[SCAN] AgAuBi2 (Immm): electronic density of states near the Fermi level (within about 0.2 eV) = 0.435 states/eV per atom, Fermi-surface average of vF = 7.848 10⁵ m/s
[DFT (r2SCAN)] Hg3Se2Te (P-3m1) (remark: doubtful): electronic density of states near the Fermi level (within about 0.2 eV) = 0.449 states/eV per atom
[WC] Ag3Bi (Pm-3m): electronic density of states near the Fermi level (within about 0.2 eV) = 0.294 states/eV per atom, Fermi-surface average of vF = 11.00 10⁵ m/s
[DFT-PBE] TiReTe4 (P-6m2): electronic density of states near the Fermi level (within about 0.2 eV) = 0.692 states/eV per atom
[revPBE] ScIn3B3 (R3m), (0001) plane strained biaxially by +4.5%, remaining dimensions unchanged: electronic density of states near the Fermi level (within about 0.2 eV) = 0.410 states/eV per atom
[DFT-PBE] iron(II) selenide, 2D sheet (remark: doubtful): electronic density of states near the Fermi level (within about 0.2 eV) = 0.718 states/eV per atom
[DFT-PBE] InSnO3Br (Pmmm), (001) plane strained biaxially by +2.4%, remaining dimensions unchanged (remark: doubtful): electronic density of states near the Fermi level (within about 0.2 eV) = 0.189 states/eV per atom
[DFT (LDA)] PdPtSbP (P3m1): electronic density of states near the Fermi level (within about 0.2 eV) = 0.474 states/eV per atom, Fermi-surface average of vF = 6.032 10⁵ m/s
[PBE+SOC] Mg2HgZnO4 (P4mm), applied [110]–[001] shear of +3.6% (remark: doubtful): electronic density of states near the Fermi level (within about 0.2 eV) = 0.031 states/eV per atom
[DFT-PBEsol] GaC2N (Pmm2): electronic density of states near the Fermi level (within about 0.2 eV) = 0.078 states/eV per atom
[GFN1-xTB (tight binding)] titanium diselenide (P42/nmc), P = 8 GPa (remark: doubtful): electronic density of states near the Fermi level (within about 0.2 eV) = 1.931 states/eV per atom
[DFT (LDA)] IrCu3 (R-3m): electronic density of states near the Fermi level (within about 0.2 eV) = 0.588 states/eV per atom, Fermi-surface average of vF = 4.731 10⁵ m/s
[DFT-PBE] Co2OS (P-6m2), P = 10 GPa (remark: doubtful): electronic density of states near the Fermi level (within about 0.2 eV) = 0.588 states/eV per atom
[RPBE] HfNi2Si2 (I4/mmm), [001] axis strained uniaxially by +2%: electronic density of states near the Fermi level (within about 0.2 eV) = 0.586 states/eV per atom, strain energy per atom = 3.134 meV atom⁻¹, uniaxial stress (tension positive) = 3.102 GPa
[DFT (r2SCAN)] W2Mo (Fmmm), [010] axis strained uniaxially by -0.75%: electronic density of states near the Fermi level (within about 0.2 eV) = 0.436 states/eV per atom, Fermi-surface average of vF = 8.162 10⁵ m/s, strain energy per atom = 1.206 meV atom⁻¹, uniaxial stress (tension positive) = -3.141 GPa
[PBE+D3] L12 AuCu3: electronic density of states near the Fermi level (within about 0.2 eV) = 0.282 states/eV per atom, Fermi-surface average of vF = 8.306 10⁵ m/s
[DFT (r2SCAN)] ZrCuSiAs (P4/nmm): electronic density of states near the Fermi level (within about 0.2 eV) = 0.161 states/eV per atom
[PBE+D3(BJ)] WVS4 (P-6m2), [1-100] axis strained uniaxially by -1%: electronic density of states near the Fermi level (within about 0.2 eV) = 0.312 states/eV per atom, degree of spin polarisation around EF = -33.98 %, largest atomic spin magnetic moment = 0.676 μ_B, strain energy per atom = 1.186 meV atom⁻¹, uniaxial stress (tension positive) = -2.118 GPa
[DFT (r2SCAN)] La2AuZn (P4/mmm), +2.4% biaxial strain in the (001) plane: electronic density of states near the Fermi level (within about 0.2 eV) = 0.872 states/eV per atom
[DFT-PBE] CuBiS2 (R3m): electronic density of states near the Fermi level (within about 0.2 eV) = 0.433 states/eV per atom
[DFT-PBEsol] YC6 (Pm-3m), on the lattice of YB6: electronic density of states near the Fermi level (within about 0.2 eV) = 0.310 states/eV per atom
[DFT (r2SCAN)] Pt2Ni2GeSi3 (P4mm), (001) plane strained biaxially by +2%, remaining dimensions unchanged: electronic density of states near the Fermi level (within about 0.2 eV) = 0.265 states/eV per atom
[DFT (LDA)] Zn2SnS2Se (Imm2): electronic density of states near the Fermi level (within about 0.2 eV) = 0.210 states/eV per atom
[rev-vdW-DF2] B2NP (P3m1): electronic density of states near the Fermi level (within about 0.2 eV) = 0.348 states/eV per atom
[SCAN] orthorhombic ruthenium diboride, [001] axis strained uniaxially by +1%: electronic density of states near the Fermi level (within about 0.2 eV) = 0.198 states/eV per atom
[DFT-PBE] Ni4Al2BiSb (Pm): electronic density of states near the Fermi level (within about 0.2 eV) = 0.403 states/eV per atom
[DFT-PBEsol] double perovskite Ba2CaReO6 (Fm-3m), P = 3 GPa: electronic density of states near the Fermi level (within about 0.2 eV) = 0.398 states/eV per atom
[DFT-PBE] MnFeCo3Ni3 (P4mm): electronic density of states near the Fermi level (within about 0.2 eV) = 1.118 states/eV per atom, degree of spin polarisation around EF = -8.19 %, largest atomic spin magnetic moment = 2.649 μ_B
[DFT-PBEsol] MgPb (Pmma), [010] axis strained uniaxially by +1%: electronic density of states near the Fermi level (within about 0.2 eV) = 0.418 states/eV per atom, Fermi-surface average of vF = 11.65 10⁵ m/s
[SCAN] Li3In (Fm-3m): electronic density of states near the Fermi level (within about 0.2 eV) = 0.380 states/eV per atom, Fermi-surface average of vF = 8.903 10⁵ m/s
[DFT-PBEsol] In (Fm-3m): electronic density of states near the Fermi level (within about 0.2 eV) = 0.453 states/eV per atom, Fermi-surface average of vF = 14.56 10⁵ m/s
[LAK] NdCd (Pm-3m): electronic density of states near the Fermi level (within about 0.2 eV) = 2.985 states/eV per atom, Fermi-surface average of vF = 1.448 10⁵ m/s, degree of spin polarisation around EF = 78.50 %, largest atomic spin magnetic moment = 3.334 μ_B